Computed values

r2SCAN predicts that Sc₂Pt₃AuSi₄ (P4̄m2, No. 115) has an interband ε2 (3 eV) of 14 and an interband ε2 (5 eV) of 6.9.

r2SCAN+rVV10 predicts that C₄H₇K₃O₁₂P₂ (P1̄, No. 2) has a hole mass (along [011]) of 4.9 m_e and a hole mass (at 18° from the normal to the bc plane) of 44 m_e.

r2SCAN gives Au₆Ga₂Ge (C2/m, No. 12) an electrons per atom (filled shells, Ge 4s) of 1.6, a band centre from the Fermi level (filled shells, Ge 4s) of -8.39 eV, an electrons per atom (filled shells, Ge 4p) of 2.8 and a band centre from the Fermi level (filled shells, Ge 4p) of -4.24 eV.

r2SCAN gives NbCoIr (P6₃/mmc, No. 194) an interband ε2 (3 eV) of 37 and an interband ε2 (5 eV) of 12.